Relaxed structures from a DFT study of these cases:
- an O vacancy with added S near the interface of amorphous SiO2 on amorphous InGaZnO4
- an O vacancy near the interface of amorphous SiO2 on amorphous InGaZnO4

They can include metastable forms and reference structures, such as a clean host or a free molecule. Learned potentials proposed many of the starting structures, and made any amorphous part.

A periodic cell (Ga20In20O149SSi35Zn20, charge +2), relaxed in HSE06:
245
Lattice="11 0 0 0 11 0 0 0 26.3236" pbc="T T T"
O 4.77 10.267 0.012
Si 9.33 10.059 0.115
O 7.641 9.943 0.206
O 6.749 1.865 0.407
O 9.797 0.513 0.483
Zn 8.865 2.111 0.523
O 1.56 7.45 0.501
O 4.686 3.708 0.57
Zn 0.438 5.763 0.565
Ga 6.279 0.131 0.701
O 2.179 2.456 0.724
O 2.142 10.399 0.8
In 5.397 5.764 0.855
O 9.525 5.993 0.968
O 6.626 7.435 1.101
O 10.009 8.998 1.168
In 8.601 7.558 1.806
Zn 3.004 3.826 1.949
Ga 0.917 8.675 1.876
In 1.883 0.952 2.166
O 9.077 3.146 2.151
O 1.043 4.668 2.176
O 6.011 10.761 2.465
O 4.298 5.37 2.623
Zn 4.575 9.355 2.66
Ga 10.702 3.529 2.841
O 2.699 8.425 2.82
O 10.985 7.429 3.059
O 0.727 10.206 3.12
O 5.996 2.776 3.176
Zn 7.844 2.365 3.346
O 3.472 10.903 3.344
O 0.495 1.965 3.379
O 3.149 2.505 3.454
O 8.163 8.491 3.618
Ga 5.508 4.449 3.729
Zn 3.653 6.945 3.689
Zn 0.781 5.838 3.844
Zn 7.38 10.234 3.791
O 6.963 5.558 3.885
In 4.997 1.166 3.989
Ga 2.224 9.789 4.138
O 8.543 0.761 4.192
O 5.115 8.188 4.217
O 10.332 4.437 4.479
In 10.616 0.529 4.629
Zn 6.841 7.376 4.747
In 9.961 8.097 4.724
O 2.393 6.074 4.893
Ga 2.493 2.121 5.136
O 6.158 10.866 5.242
In 8.363 4.83 5.256
O 1.7 0.484 5.444
O 4.718 4.493 5.4
O 7.241 3.071 5.607
O 2.65 8.973 5.695
O 10.494 9.764 5.715
O 8.611 6.838 5.76
O 4.188 1.787 5.929
Zn 5.029 9.324 5.92
O 0.202 6.944 6.078
Ga 3.09 4.868 6.204
In 7.869 1.131 6.291
O 10.048 1.744 6.312
O 1.79 3.471 6.261
Zn 10.777 3.546 6.277
Ga 1.938 7.437 6.433
Ga 5.574 3.367 6.649
O 6.242 7.976 6.829
O 9.315 4.683 7.226
O 3.192 6.347 7.327
In 1.978 10.394 7.268
Ga 9.883 6.538 7.357
O 8.122 10.469 7.518
O 6.076 1.721 7.583
Zn 5.269 6.484 7.612
Zn 9.982 9.722 7.575
O 4.226 10.041 7.636
Ga 4.448 0.871 7.68
O 6.402 4.819 7.654
O 3.904 3.78 7.821
Ga 7.47 8.779 7.949
O 1.586 8.485 8.1
O 9.155 8.022 8.214
O 2.708 1.176 8.322
Zn 10.286 1.539 8.32
Ga 2.311 2.966 8.412
O 8.434 2.204 8.466
Ga 7.888 4.021 8.504
O 0.281 10.849 8.47
O 0.21 5.971 8.662
O 0.488 3.126 8.787
Ga 6.802 1.411 9.315
O 4.659 7.393 9.316
In 1.833 6.934 9.411
Zn 4.809 4.094 9.64
O 5.019 0.647 9.707
Ga 10.663 4.54 9.669
O 6.861 9.143 9.67
In 4.783 9.495 9.829
O 6.543 3.266 9.868
O 8.85 4.842 9.903
Zn 0.864 9.766 10.091
O 3.075 3.159 10.244
S 3.994 6.252 10.286
O 7.598 0.729 10.829
O 2.887 10.104 10.769
In 3.225 1.145 10.874
O 10.261 10.462 10.946
In 8.313 9.764 11.019
O 6.533 6.39 11.096
O 1.295 8.103 11.108
O 0.425 4.973 11.312
O 9.769 2.544 11.435
Ga 8.188 5.844 11.365
In 7.72 2.708 11.577
Zn 1.872 3.734 11.638
O 9.23 7.289 11.773
Ga 10.596 0.996 11.93
O 1.325 1.721 11.951
O 4.826 8.609 12.104
Ga 5.422 6.805 12.409
O 5.897 2.628 12.541
In 0.275 6.918 12.466
Zn 10.177 3.979 12.737
O 8.09 4.488 12.68
In 2.733 8.97 12.752
O 3.654 1.231 12.96
O 7.679 9.504 13.036
O 4.589 5.454 13.254
O 2.314 6.845 13.321
O 9.957 0.152 13.508
Si 5.125 1.579 13.543
O 2.353 4.125 13.472
O 6.006 0.211 13.594
Zn 8.727 7.968 13.573
Ga 5.791 9.364 13.566
O 1.441 10.334 13.731
O 10.425 5.6 13.82
O 10.596 8.491 13.796
Si 3.106 5.514 13.922
Zn 7.967 0.287 14.016
In 1.92 2.029 14.059
O 10.823 2.731 14.149
O 6.386 7.509 14.076
Si 10.931 10.008 14.213
In 6.563 3.752 14.304
O 8.184 2.21 14.35
O 4.126 9.303 14.528
O 5.098 2.394 14.901
Si 9.557 2.65 15.151
O 8.564 6.754 15.238
Si 9.789 5.612 15.289
O 3.279 5.638 15.519
Si 6.898 6.725 15.452
O 9.164 4.161 15.643
O 6.421 5.24 15.576
O 10.484 10.162 15.776
O 2.053 2.107 16.028
Si 4.081 9.786 16.099
O 10.934 5.97 16.321
O 5.481 10.586 16.273
O 9.858 1.661 16.378
O 2.786 10.656 16.435
O 7.98 10.908 16.433
Si 9.593 0.104 16.74
O 6.503 7.567 16.752
Si 3.536 5.159 17.042
O 4.359 3.79 17.103
O 4.127 8.57 17.137
Si 6.569 0.255 17.249
Si 2.469 1.08 17.174
O 6.316 1.846 17.385
O 2.053 5.04 17.7
Si 0.55 5.628 17.767
Si 5.23 7.588 17.785
O 4.467 6.185 17.89
O 3.8 1.462 18.026
Si 4.965 2.579 17.96
O 1.286 0.925 18.255
O 9.939 10.787 18.267
O 10.568 4.595 18.53
O 0.555 7.078 18.464
O 6.559 10.597 18.718
Si 10.957 0.733 19.129
O 5.848 8.124 19.186
O 10.109 2.094 19.328
O 5.397 3.132 19.418
O 2.654 8.142 19.693
Si 10.349 3.61 19.793
Si 1.216 7.425 19.875
Si 5.96 9.615 19.857
O 4.441 9.966 20.302
O 3.148 3.986 20.426
O 0.335 0.07 20.535
O 0.675 3.554 20.691
Si 4.729 3.865 20.678
O 9.116 4.136 20.716
O 1.433 6.053 20.676
O 0.256 8.437 20.675
O 5.252 5.387 20.872
Si 3.419 8.883 20.916
Si 1.825 4.564 21.12
O 6.816 9.732 21.21
Si 0.712 9.794 21.438
O 4.146 7.718 21.792
O 2.298 9.686 21.763
O 5 3.015 22.02
Si 5.059 6.42 22.097
Si 8.85 3.968 22.299
O 6.546 6.927 22.426
O 7.564 3.049 22.564
O 1.987 4.628 22.714
Si 6.827 10.35 22.73
O 6.134 0.811 22.781
O 8.975 8.043 22.845
O 10.924 9.875 22.824
Si 6.14 2.401 22.975
O 10.193 3.405 22.99
O 8.601 5.409 23.066
O 8.401 10.605 23.055
Si 7.921 6.893 23.226
O 4.408 5.574 23.35
Si 9.495 9.484 23.417
O 6.168 9.37 23.811
Si 2.968 5.032 23.908
O 5.782 2.789 24.511
Si 10.605 3.423 24.557
O 2.372 6.315 24.712
O 0.771 2.341 24.816
O 3.013 3.683 24.826
O 7.629 6.94 24.83
O 9.691 9.415 25.008
O 3.004 0.896 25.111
O 2.832 9.058 25.056
O 10.918 4.91 25.16
O 9.167 3.15 25.295
Si 2.276 2.344 25.422
In 8.72 5.239 25.585
In 6.201 8.437 25.594
Si 2.755 7.549 25.685
Si 3.166 10.445 25.866
Si 5.972 3.17 26.065
O 6.882 4.526 26.245
O 4.31 7.261 26.16

A periodic cell (Ga20In20O149SSi35Zn20, charge +1, net moment 1 μB), relaxed in HSE06:
245
Lattice="11 0 0 0 11 0 0 0 26.3236" pbc="T T T"
O 4.743 10.299 0.012
Si 9.305 10.065 0.089
O 7.615 9.961 0.172
O 9.769 0.528 0.412
O 6.72 1.886 0.401
Zn 8.842 2.126 0.51
O 1.529 7.479 0.492
O 4.652 3.739 0.556
Zn 0.419 5.787 0.558
Ga 6.261 0.148 0.692
O 2.151 2.489 0.695
O 2.109 10.438 0.775
In 5.382 5.788 0.879
O 9.51 6.021 0.966
O 6.623 7.451 1.101
O 9.976 9.027 1.166
In 8.596 7.576 1.838
Zn 2.978 3.854 1.939
Ga 0.889 8.696 1.879
In 1.868 0.986 2.148
O 9.046 3.177 2.121
O 1.02 4.701 2.166
O 6.023 10.781 2.456
O 4.285 5.389 2.631
Zn 4.582 9.374 2.655
Ga 10.672 3.562 2.82
O 2.685 8.449 2.79
O 10.94 7.46 3.06
O 0.711 10.23 3.095
O 5.986 2.811 3.185
O 0.438 1.978 3.315
Zn 7.834 2.402 3.343
O 3.476 10.925 3.294
O 3.118 2.516 3.41
O 8.139 8.528 3.627
Zn 3.638 6.979 3.682
Ga 5.501 4.481 3.751
Zn 7.366 10.269 3.824
O 6.961 5.587 3.878
Zn 0.742 5.866 3.856
In 4.991 1.183 3.975
Ga 2.219 9.829 4.102
O 8.521 0.809 4.213
O 5.111 8.207 4.202
O 10.3 4.463 4.457
In 10.602 0.569 4.622
In 9.923 8.139 4.742
Zn 6.809 7.388 4.787
O 2.379 6.115 4.874
Ga 2.498 2.168 5.118
O 6.126 10.884 5.244
In 8.364 4.886 5.273
O 1.703 0.519 5.369
O 4.707 4.552 5.415
O 7.226 3.142 5.641
O 2.655 8.993 5.642
O 10.53 9.797 5.714
O 8.561 6.895 5.776
O 4.203 1.848 5.881
Zn 4.999 9.324 5.921
O 0.16 6.925 6.027
O 1.766 3.528 6.164
Ga 3.065 4.902 6.212
In 7.872 1.198 6.329
O 10.06 1.785 6.303
Zn 10.779 3.589 6.284
Ga 1.887 7.473 6.361
Ga 5.563 3.433 6.668
O 6.172 7.95 6.879
O 9.319 4.736 7.237
In 1.929 10.444 7.206
O 3.087 6.376 7.333
Ga 9.923 6.573 7.406
O 8.121 10.457 7.443
Ga 4.43 0.908 7.63
O 6.047 1.774 7.606
Zn 9.996 9.752 7.589
O 4.201 10.088 7.586
O 3.852 3.804 7.813
O 6.33 4.836 7.79
Zn 5.171 6.591 7.902
Ga 7.456 8.783 7.911
O 1.445 8.565 7.967
O 2.676 1.199 8.163
O 9.152 8.055 8.215
Zn 10.288 1.594 8.334
O 8.418 2.211 8.416
Ga 2.31 2.95 8.466
O 0.264 10.912 8.483
Ga 7.891 4.037 8.556
O 0.289 6.086 8.686
O 0.49 3.202 8.751
Ga 6.782 1.44 9.348
In 2.035 7.114 9.286
O 4.207 7.612 9.317
Zn 4.899 4.046 9.575
O 6.835 9.143 9.625
O 4.987 0.671 9.71
Ga 10.723 4.649 9.651
In 4.755 9.554 9.775
O 6.609 3.256 9.935
O 8.898 4.884 9.89
Zn 0.876 9.811 10.117
O 3.078 3.004 10.236
S 3.582 5.674 10.55
O 7.602 0.711 10.812
O 6.466 6.348 10.799
O 2.861 10.13 10.814
In 3.268 1.123 11.045
In 8.326 9.737 10.952
O 10.271 10.473 10.954
O 1.323 8.084 11.07
O 0.421 4.947 11.342
Ga 8.093 5.844 11.309
O 9.74 2.526 11.463
Zn 1.992 3.84 11.614
In 7.703 2.616 11.746
O 9.138 7.282 11.745
Ga 5.117 6.726 11.876
Ga 10.615 0.999 11.964
O 1.337 1.744 12.008
O 4.82 8.555 12.114
In 0.217 6.925 12.397
O 5.764 2.557 12.47
O 7.874 4.543 12.644
Zn 10.227 3.963 12.691
In 2.74 8.944 12.773
O 7.661 9.537 12.912
O 3.635 1.175 13.124
O 4.707 5.624 13.328
O 2.318 6.85 13.349
O 9.989 0.123 13.52
O 2.487 4.153 13.473
Si 5.142 1.559 13.622
Zn 8.615 7.94 13.576
Ga 5.825 9.264 13.6
O 5.978 0.166 13.69
O 10.334 5.588 13.755
O 10.509 8.441 13.753
O 1.428 10.22 13.759
Zn 7.966 0.248 13.92
Si 3.161 5.574 13.953
In 1.911 2.094 14.087
O 8.217 2.162 14.138
O 10.845 2.738 14.133
In 6.23 4.094 14.072
Si 10.908 9.934 14.207
O 6.68 7.715 14.346
O 4.132 9.24 14.55
O 5.17 2.507 14.894
Si 9.509 2.6 15.051
Si 9.825 5.531 15.282
O 8.706 6.721 15.46
O 9.159 4.093 15.601
O 6.47 5.313 15.614
O 3.344 5.629 15.552
Si 7.052 6.772 15.637
O 10.449 10.072 15.771
O 2.089 2.06 16.05
Si 4.091 9.726 16.115
O 0.098 5.767 16.214
O 9.802 1.594 16.275
O 5.444 10.591 16.302
O 2.787 10.577 16.494
O 7.952 10.834 16.456
Si 9.564 0.052 16.7
O 6.642 7.502 17.007
O 4.406 3.761 17.113
Si 3.592 5.133 17.076
O 4.208 8.502 17.142
Si 2.49 1.026 17.191
Si 6.561 0.211 17.269
O 6.339 1.802 17.431
O 2.115 4.986 17.739
Si 0.609 5.565 17.717
Si 5.274 7.542 17.881
O 3.817 1.433 18.039
Si 4.988 2.544 17.974
O 4.494 6.144 17.964
O 9.938 10.786 18.233
O 1.302 0.901 18.273
O 0.582 7.05 18.356
O 10.59 4.593 18.515
O 6.532 10.541 18.736
Si 10.944 0.727 19.099
O 10.111 2.097 19.29
O 5.774 8.098 19.323
O 5.385 3.106 19.443
O 2.629 8.159 19.645
Si 10.344 3.608 19.769
Si 1.194 7.425 19.785
Si 5.918 9.617 19.906
O 4.399 9.99 20.344
O 3.127 3.985 20.437
O 0.278 0.067 20.522
O 1.407 6.06 20.606
O 0.212 8.43 20.574
O 0.653 3.56 20.695
Si 4.707 3.856 20.683
O 9.098 4.127 20.682
O 5.236 5.377 20.875
Si 3.372 8.877 20.897
Si 1.799 4.586 21.1
O 6.783 9.77 21.248
Si 0.651 9.767 21.387
O 2.23 9.655 21.737
O 4.077 7.7 21.774
O 4.966 3.016 22.035
Si 5.019 6.425 22.081
Si 8.82 3.974 22.265
O 6.495 6.958 22.413
O 7.541 3.044 22.53
O 1.947 4.701 22.694
O 6.102 0.828 22.841
O 8.92 8.044 22.827
O 10.87 9.832 22.777
Si 6.789 10.367 22.769
Si 6.119 2.422 22.985
O 10.161 3.425 22.974
O 8.551 5.415 23.014
O 8.365 10.609 23.101
Si 7.872 6.89 23.204
O 4.383 5.586 23.344
Si 9.455 9.47 23.412
O 6.116 9.376 23.828
Si 2.937 5.058 23.895
O 5.781 2.852 24.512
Si 10.57 3.448 24.54
O 2.357 6.333 24.722
O 0.738 2.365 24.794
O 2.982 3.695 24.788
O 7.59 6.927 24.811
O 9.68 9.382 24.999
O 2.979 0.918 25.086
O 10.884 4.934 25.146
O 2.82 9.077 25.051
O 9.132 3.176 25.28
Si 2.245 2.364 25.399
In 8.692 5.26 25.598
In 6.182 8.441 25.603
Si 2.737 7.573 25.691
Si 3.144 10.473 25.855
Si 5.95 3.2 26.074
O 4.289 7.282 26.176
O 6.868 4.546 26.285

A periodic cell (Ga20In20O149SSi35Zn20, charge +1, net moment 1 μB), relaxed in HSE06:
245
Lattice="11 0 0 0 11 0 0 0 26.3236" pbc="T T T"
O 4.76 10.301 0.004
Si 9.315 10.051 0.087
O 7.626 9.958 0.176
O 9.788 0.517 0.386
O 6.736 1.887 0.407
Zn 8.871 2.116 0.484
O 1.547 7.484 0.503
O 4.665 3.741 0.559
Zn 0.439 5.792 0.556
Ga 6.274 0.148 0.692
O 2.162 2.493 0.691
O 2.134 10.438 0.782
In 5.398 5.79 0.893
O 9.53 6.027 0.965
O 6.64 7.453 1.106
O 9.989 9.026 1.174
In 8.611 7.572 1.847
Zn 3.002 3.856 1.935
Ga 0.906 8.695 1.894
In 1.894 0.99 2.148
O 9.083 3.184 2.086
O 1.055 4.717 2.168
O 6.034 10.785 2.457
O 4.306 5.395 2.649
Zn 4.593 9.377 2.668
Ga 10.699 3.576 2.807
O 2.7 8.449 2.815
O 10.96 7.46 3.076
O 0.726 10.234 3.098
O 6.021 2.823 3.202
O 0.455 1.986 3.296
Zn 7.863 2.397 3.284
O 3.495 10.924 3.306
O 3.147 2.51 3.396
O 8.155 8.536 3.631
Zn 3.656 6.981 3.71
Ga 5.532 4.492 3.769
Zn 7.386 10.279 3.819
O 6.997 5.6 3.852
Zn 0.783 5.873 3.871
In 5.008 1.196 3.976
Ga 2.23 9.843 4.117
O 8.53 0.828 4.198
O 5.128 8.217 4.224
O 10.314 4.487 4.434
In 10.616 0.582 4.608
Zn 6.827 7.39 4.778
In 9.938 8.146 4.752
O 2.396 6.151 4.928
Ga 2.514 2.183 5.11
O 6.152 10.899 5.243
In 8.385 4.892 5.258
O 1.712 0.533 5.364
O 4.754 4.598 5.431
O 7.228 3.183 5.702
O 2.651 9.024 5.672
O 10.519 9.819 5.716
O 8.566 6.904 5.784
O 4.214 1.846 5.875
Zn 5.03 9.356 5.926
O 1.766 3.571 6.08
O 0.176 6.976 6.067
Ga 3.101 4.917 6.242
In 7.875 1.215 6.323
O 10.076 1.8 6.271
Zn 10.81 3.6 6.265
Ga 1.903 7.508 6.413
Ga 5.552 3.463 6.723
O 6.159 7.958 6.91
O 9.356 4.744 7.217
In 1.929 10.466 7.214
O 3.15 6.443 7.367
Ga 9.936 6.591 7.426
O 8.085 10.459 7.451
Ga 4.431 0.928 7.632
O 6.048 1.782 7.63
Zn 9.96 9.791 7.582
O 4.23 10.097 7.607
O 3.827 3.838 7.745
O 6.363 4.82 7.879
Zn 5.07 6.747 7.946
Ga 7.453 8.781 7.935
O 1.546 8.585 8.063
O 2.682 1.224 8.154
O 9.159 8.073 8.227
Zn 10.337 1.608 8.3
O 8.459 2.163 8.368
Ga 2.344 2.988 8.47
Ga 7.993 3.983 8.509
O 0.262 10.912 8.469
O 0.498 3.238 8.692
O 0.32 6.116 8.691
In 2.106 7.062 9.346
Ga 6.798 1.421 9.351
Ga 10.746 4.671 9.63
O 4.255 7.551 9.632
O 4.98 0.683 9.743
Zn 5.404 4.492 9.664
O 6.813 9.062 9.655
O 8.919 4.922 9.837
In 4.733 9.578 9.774
O 6.767 3.206 9.968
Zn 0.893 9.763 10.082
O 2.891 2.974 10.28
S 3.403 5.221 10.463
O 6.332 6.062 10.697
O 7.619 0.639 10.784
O 2.84 10.139 10.829
In 8.338 9.664 10.962
O 10.291 10.404 10.961
In 3.296 1.126 11.09
O 1.327 8.037 11.084
Ga 8.039 5.798 11.257
O 0.328 4.94 11.364
O 9.742 2.477 11.464
Ga 4.897 6.765 11.548
Zn 1.78 3.71 11.715
O 9.012 7.28 11.716
In 7.708 2.507 11.804
Ga 10.602 0.94 11.969
O 1.316 1.687 12.072
O 4.797 8.543 12.107
O 5.728 2.513 12.421
In 0.167 6.907 12.395
O 7.853 4.512 12.604
Zn 10.104 3.955 12.7
In 2.714 8.93 12.781
O 7.625 9.522 12.909
O 3.616 1.167 13.171
O 4.631 5.692 13.161
O 2.251 6.841 13.345
O 9.966 0.086 13.529
O 2.456 4.134 13.499
Si 5.136 1.559 13.631
Zn 8.557 7.912 13.589
Ga 5.797 9.233 13.597
O 5.955 0.157 13.713
O 10.249 5.59 13.749
O 10.448 8.411 13.735
O 1.398 10.167 13.788
In 6.103 4.189 13.934
Si 3.136 5.576 13.902
Zn 7.942 0.194 13.966
In 1.888 2.079 14.14
O 8.225 2.113 14.106
O 10.827 2.749 14.138
Si 10.874 9.892 14.212
O 6.681 7.752 14.408
O 4.106 9.226 14.549
O 5.182 2.564 14.856
Si 9.488 2.575 15.044
Si 9.783 5.504 15.291
O 6.417 5.312 15.541
O 3.403 5.619 15.497
O 8.678 6.692 15.508
O 9.123 4.061 15.604
Si 7.027 6.754 15.658
O 10.416 10.024 15.777
O 2.06 2.041 16.099
Si 4.075 9.705 16.116
O 0.077 5.738 16.192
O 9.79 1.561 16.26
O 5.422 10.579 16.304
O 7.933 10.814 16.445
O 2.776 10.557 16.512
Si 9.546 0.024 16.698
Si 3.598 5.114 17.03
O 4.402 3.739 17.097
O 6.634 7.44 17.054
O 4.206 8.478 17.136
Si 2.481 0.999 17.225
Si 6.544 0.191 17.266
O 6.328 1.782 17.428
O 2.112 4.961 17.671
Si 0.61 5.545 17.689
Si 5.252 7.515 17.897
Si 4.982 2.533 17.972
O 4.466 6.12 17.961
O 3.813 1.419 18.057
O 9.916 10.773 18.233
O 1.302 0.853 18.313
O 0.6 7.03 18.331
O 10.6 4.578 18.506
O 6.528 10.515 18.731
Si 10.923 0.704 19.109
O 10.109 2.087 19.284
O 5.743 8.082 19.339
O 5.388 3.105 19.435
O 2.634 8.152 19.633
Si 10.349 3.598 19.762
Si 1.204 7.407 19.764
Si 5.908 9.604 19.909
O 4.392 9.992 20.347
O 3.128 3.955 20.448
O 0.226 0.042 20.538
O 1.424 6.041 20.582
O 0.214 8.404 20.557
O 0.655 3.548 20.692
Si 4.711 3.847 20.681
O 9.103 4.12 20.675
O 5.223 5.375 20.866
Si 3.366 8.874 20.889
Si 1.802 4.572 21.098
O 6.778 9.764 21.247
Si 0.637 9.74 21.382
O 2.219 9.65 21.721
O 4.068 7.699 21.774
O 4.99 3.013 22.032
Si 5.011 6.423 22.074
Si 8.83 3.965 22.258
O 6.488 6.95 22.406
O 7.563 3.02 22.528
O 1.942 4.708 22.693
O 8.913 8.024 22.821
O 10.875 9.785 22.783
Si 6.795 10.357 22.77
O 6.111 0.819 22.853
Si 6.136 2.415 22.987
O 10.179 3.434 22.965
O 8.543 5.401 23.007
O 8.373 10.591 23.098
Si 7.863 6.873 23.2
O 4.38 5.583 23.338
Si 9.454 9.443 23.414
O 6.125 9.363 23.828
Si 2.938 5.058 23.894
O 5.802 2.856 24.514
Si 10.583 3.453 24.532
O 2.366 6.331 24.732
O 0.746 2.367 24.789
O 2.991 3.692 24.78
O 7.585 6.911 24.808
O 9.673 9.35 25.001
O 2.987 0.916 25.083
O 10.896 4.935 25.148
O 2.834 9.075 25.054
O 9.14 3.18 25.263
Si 2.254 2.363 25.395
In 8.704 5.26 25.603
In 6.193 8.437 25.606
Si 2.751 7.573 25.697
Si 3.159 10.473 25.854
Si 5.965 3.202 26.078
O 4.303 7.28 26.182
O 6.883 4.545 26.298

A periodic cell (Ga20In20O149SSi35Zn20), relaxed in HSE06:
245
Lattice="11 0 0 0 11 0 0 0 26.3236" pbc="T T T"
Si 9.301 10.065 0.086
O 7.612 9.963 0.164
O 9.753 0.539 0.37
O 6.712 1.894 0.402
O 4.644 3.76 0.545
O 1.539 7.498 0.501
Zn 8.843 2.139 0.554
Zn 0.429 5.803 0.566
Ga 6.265 0.154 0.694
O 2.166 2.502 0.691
O 2.138 10.46 0.779
In 5.386 5.796 0.905
O 9.523 6.047 0.971
O 6.636 7.454 1.108
O 9.975 9.043 1.174
In 8.605 7.587 1.865
Ga 0.908 8.704 1.903
Zn 2.982 3.872 1.953
O 9.033 3.227 2.134
In 1.893 1.005 2.162
O 1.035 4.726 2.162
O 6.037 10.768 2.452
O 4.301 5.402 2.655
Zn 4.606 9.369 2.709
Ga 10.672 3.598 2.822
O 2.712 8.455 2.814
O 10.957 7.471 3.075
O 0.733 10.241 3.083
O 0.403 1.985 3.248
O 5.976 2.835 3.165
O 3.504 10.928 3.304
O 3.096 2.523 3.401
Zn 7.838 2.484 3.409
O 8.152 8.543 3.639
Zn 3.647 6.984 3.735
Ga 5.527 4.501 3.781
Zn 7.401 10.292 3.824
O 6.992 5.604 3.894
Zn 0.78 5.885 3.879
In 5.024 1.188 3.971
Ga 2.228 9.854 4.118
O 8.538 0.842 4.196
O 5.129 8.203 4.257
O 10.336 4.503 4.461
In 10.619 0.613 4.61
Zn 6.826 7.387 4.845
In 9.938 8.162 4.759
O 2.396 6.126 4.914
Ga 2.541 2.197 5.14
O 6.161 10.885 5.239
O 1.715 0.55 5.326
In 8.4 4.93 5.326
O 4.736 4.584 5.442
O 7.271 3.17 5.576
O 2.602 9.007 5.668
O 10.544 9.839 5.697
O 4.252 1.879 5.834
O 8.573 6.94 5.798
Zn 5.065 9.301 5.961
O 0.161 6.991 6.071
O 1.826 3.556 6.2
In 7.905 1.245 6.311
O 10.087 1.843 6.277
Zn 10.839 3.641 6.305
Ga 3.121 4.959 6.288
Ga 1.876 7.5 6.44
Ga 5.623 3.516 6.708
O 6.228 7.95 6.971
O 9.405 4.773 7.247
In 1.94 10.467 7.187
O 2.977 6.39 7.413
O 8.165 10.524 7.428
Ga 9.975 6.614 7.475
O 4.238 10.142 7.524
Ga 4.468 0.967 7.57
O 6.1 1.823 7.565
Zn 10.028 9.813 7.576
O 6.526 4.892 7.703
O 3.937 3.811 7.853
Ga 7.517 8.862 7.894
O 2.693 1.236 8.002
O 1.524 8.629 8.111
O 9.2 8.123 8.226
Zn 10.324 1.641 8.316
O 8.455 2.225 8.413
Ga 2.332 2.951 8.434
Zn 5.689 6.62 8.417
O 0.286 10.972 8.451
Ga 7.942 4.029 8.571
O 0.514 3.25 8.73
O 0.3 6.172 8.769
Ga 6.802 1.458 9.337
In 2.205 7.073 9.333
O 4.36 7.667 9.5
O 5 0.723 9.641
O 6.867 9.186 9.598
In 4.756 9.641 9.641
Ga 10.758 4.69 9.66
Zn 4.79 3.879 9.757
O 6.603 3.269 9.912
O 8.92 4.879 9.898
Zn 0.898 9.721 10.031
O 3.028 2.826 10.202
O 6.418 6.311 10.465
S 3.362 5.42 10.687
O 7.619 0.728 10.802
O 2.862 10.111 10.768
In 8.354 9.747 10.918
O 10.31 10.446 10.91
In 3.253 1.056 11.13
O 1.342 8.052 11.107
Ga 8.001 5.851 11.227
O 0.384 4.911 11.381
Ga 4.927 6.851 11.378
O 9.717 2.501 11.497
Zn 1.996 3.794 11.64
O 9.052 7.268 11.71
In 7.673 2.621 11.783
Ga 10.616 0.964 11.943
O 1.322 1.728 12.066
O 4.797 8.556 12.114
O 5.679 2.476 12.366
In 0.172 6.888 12.382
O 7.654 4.599 12.561
Zn 10.291 3.905 12.702
In 2.714 8.879 12.752
O 7.618 9.53 12.843
O 3.612 1.138 13.203
O 4.65 5.736 13.193
O 2.22 6.838 13.402
O 9.981 0.078 13.489
O 2.484 4.134 13.529
Zn 8.561 7.933 13.542
Si 5.142 1.557 13.614
Ga 5.797 9.23 13.588
O 5.965 0.156 13.729
O 10.204 5.556 13.729
O 10.446 8.4 13.734
Zn 7.955 0.222 13.831
O 1.41 10.141 13.762
In 6.027 4.259 13.938
Si 3.159 5.594 13.91
In 1.909 2.114 14.135
O 8.233 2.123 14.072
O 10.847 2.728 14.186
Si 10.884 9.885 14.187
O 6.745 7.798 14.434
O 4.118 9.212 14.559
O 5.201 2.58 14.828
Si 9.473 2.569 15.042
Si 9.777 5.483 15.283
O 3.414 5.628 15.516
O 9.108 4.048 15.611
O 6.429 5.344 15.565
O 8.709 6.686 15.556
Si 7.062 6.776 15.676
O 10.421 10.035 15.752
O 2.081 2.035 16.099
Si 4.079 9.696 16.116
O 0.096 5.681 16.168
O 9.752 1.554 16.264
O 5.414 10.583 16.321
O 2.777 10.543 16.525
O 7.932 10.775 16.492
Si 9.541 0.01 16.688
Si 3.614 5.117 17.037
O 4.416 3.737 17.099
O 6.653 7.464 17.072
O 4.21 8.473 17.147
Si 2.495 0.993 17.221
Si 6.546 0.183 17.276
O 6.341 1.78 17.43
O 2.129 4.959 17.687
Si 0.619 5.522 17.671
Si 5.265 7.515 17.901
Si 4.994 2.528 17.969
O 4.486 6.114 17.975
O 3.827 1.413 18.057
O 9.95 10.756 18.218
O 1.322 0.867 18.322
O 0.588 7.014 18.306
O 10.614 4.561 18.506
O 6.505 10.528 18.753
Si 10.937 0.697 19.098
O 10.112 2.073 19.286
O 5.388 3.098 19.438
O 5.738 8.081 19.353
O 2.617 8.14 19.62
Si 1.185 7.396 19.74
Si 10.354 3.584 19.762
Si 5.891 9.604 19.918
O 3.126 3.963 20.45
O 4.372 9.981 20.355
O 0.231 0.034 20.53
O 0.195 8.396 20.532
O 1.4 6.034 20.565
O 0.654 3.535 20.703
Si 4.708 3.839 20.681
O 9.107 4.105 20.676
O 5.233 5.362 20.873
Si 3.349 8.853 20.881
Si 1.794 4.574 21.094
O 6.76 9.769 21.257
Si 0.622 9.723 21.369
O 2.2 9.619 21.72
O 4.051 7.678 21.762
O 4.976 2.999 22.032
Si 5.006 6.414 22.075
Si 8.822 3.961 22.259
O 6.478 6.954 22.408
O 7.549 3.019 22.522
O 1.933 4.73 22.687
O 8.9 8.024 22.826
O 10.859 9.774 22.769
Si 6.783 10.357 22.779
O 6.101 0.819 22.875
Si 6.124 2.416 22.994
O 10.157 3.426 22.986
O 8.533 5.402 22.991
O 8.363 10.593 23.097
Si 7.852 6.87 23.203
O 4.375 5.58 23.34
Si 9.443 9.444 23.415
O 6.119 9.354 23.829
Si 2.926 5.068 23.894
O 5.793 2.876 24.512
Si 10.563 3.453 24.555
O 2.359 6.345 24.729
O 0.734 2.372 24.801
O 2.972 3.7 24.771
O 7.575 6.905 24.808
O 9.671 9.361 25
O 2.979 0.928 25.071
O 2.826 9.087 25.053
O 10.881 4.942 25.151
O 9.131 3.182 25.302
Si 2.244 2.371 25.399
In 8.692 5.264 25.625
In 6.183 8.443 25.617
Si 2.744 7.586 25.698
Si 3.157 10.488 25.851
Si 5.949 3.213 26.082
O 4.295 7.288 26.181
O 6.871 4.551 26.309
O 4.76 10.316 26.304
